Task: estimate the r2SCAN+rVV10 result for the reaction Ga(CH3)3(g) + H* → Ga(CH3)2* + CH4(g) (exchange with a surface group; the two bonds swap partners) at a surface Ge atom on H-passivated Ge(110) (1.36 nm² surface cell).
Answer: zero-point vibrational contribution to the activation energy out of the adsorbed precursor state 0.00 eV, ΔE_ZPE of the TS with respect to the separated reactants 0.04 eV, zero-point energy correction to the adsorption energy before reaction 0.04 eV and ΔZPE of reaction (separated reactants → separated products) 0.09 eV

Q: What does r2SCAN+rVV10 give for the etch step (*O)Si(OH)3 + H2O(g) + NH3(g) → *OH + NH3(g) + Si(OH)4(g) (H2O breaking the last Si-O back bond, with NH3 as the proton's relay; once the site has reacted with 2 H2O) on amorphous SiO2 with 4.1 OH per nm² (at the Si that starts bonded to O at 1.60, O at 1.61, O at 1.63 and O at 1.64 Å, whose 1.63 Å bond breaks, 1.45 nm² cell) (remark: one patch of a glass that a learned potential made; one site of one small amorphous model; the reference surface relaxed to a lower form; the surface is metastable, as it has a lower form)?
A: The barrier ZPE correction (referenced to the adsorbed initial state) is 0.04 eV, the ΔE_ZPE of the transition state vs. separated reactants is 0.24 eV, the ZPE correction to the coadsorption energy of both molecules before reaction is 0.20 eV and the ΔZPE of reaction (isolated reactants to isolated products) is 0.00 eV.